Calculated properties

Crystal, Case, Functional, Remark, "Scandium segregation energy relative to the mid-slab position, negative values favorable [eV per Sc]"
"unsupported w-GaN(0001) film (P6_3mc, 7 cation layers)", "2×2 cell, 3 pairs of OH⁻ (+ face) and H⁺ (− face), 1 Ga → Sc per 35 Å² cell, dopants in the outermost cation plane at the + face", r2SCAN+rVV10, this method missed its lab check, -2.022